ZnMg3O4 in R-3m, no. 166, temp. 600 K; r2SCAN; κph 6.5 W/(m·K); lattice thermal conductivity without isotope scattering 6.6 W/(m·K); lattice thermal conductivity of a polycrystal with 100 nm grains 5.5 W/(m·K); lattice component of thermal diffusivity 1.6 mm²/s; volumetric heat capacity at constant volume 4.10 MJ/(m³ K); heat-capacity-weighted anharmonic phonon linewidth as a percentage of frequency 3.9
Sc6SeO12 in R-3, no. 148, temp. 600 K; r2SCAN; κph 3.6 W/(m·K); lattice thermal conductivity without isotope scattering 3.6 W/(m·K); lattice thermal conductivity of a polycrystal with 100 nm grains 3.0 W/(m·K); lattice component of thermal diffusivity 1.0 mm²/s; volumetric heat capacity at constant volume 3.48 MJ/(m³ K); heat-capacity-weighted anharmonic phonon linewidth as a percentage of frequency 4.4
In2O5P in P-1, no. 2, temp. 300 K; r2SCAN; lattice thermal conductivity along the a axis 3.7 W/(m·K); κph ∥ b 4.5 W/(m·K); lattice part of the thermal conductivity along c 3.2 W/(m·K)
chalcopyrite copper gallium diselenide, temp. 300 K; r2SCAN; lattice thermal conductivity along the a axis 8.1 W/(m·K); κph ∥ b 8.1 W/(m·K); lattice part of the thermal conductivity along c 8.7 W/(m·K)